Computed values

clean Cu(111) surface versus an a-HfO2 surface with 6.7 OH groups per nm², initial uptake of bis(cyclopentadienyl)dimethylhafnium after the inhibitor (dimethylamino)trimethylsilane (100 Pa; a layer with a one-molecule gap in each cell wherever it stays), gas-phase precursor at a pressure of 10 Pa by transition-state theory on r2SCAN+rVV10 (no better than guessing on published processes) (remark: this method missed its lab check on sticking probabilities; first steps on ideal surfaces, not a film's selectivity; one patch of a glass that a learned potential made; the limits are for a further step that takes 1 s or no time; this approach missed its lab check on selectivity; uptake on Cu(111) may be too high; uptake on HfO2 is rough) => lower limit of log10 r_uptake(Cu(111)) − log10 r_uptake(HfO2) at 150 °C 1.6, lower limit of log10 r_uptake(Cu(111)) − log10 r_uptake(HfO2) at 250 °C 0.2, upper estimate of log10 of the uptake rate on Cu(111) relative to HfO2 at 150 °C 6.3, upper estimate of log10 of the uptake rate on Cu(111) relative to HfO2 at 250 °C 5.3